First-principles data

Formula, Space group, Functional, Result
Zr2NbIn, P4/mmm, DFT-PBEsol, product of resistivity and electron mean free path in the ab plane 8.617 10⁻¹⁶ Ω m²; Poisson's ratio (Voigt–Reuss–Hill average) 0.324; polycrystalline longitudinal sound velocity 4.730 km s⁻¹; polycrystalline shear wave velocity 2.412 km s⁻¹; Debye temperature from elastic constants 293.6 K
Cr2S3 (chromium sesquisulfide), R-3c, LC-ωPBE, magnetic moment 1.20 μ_B/atom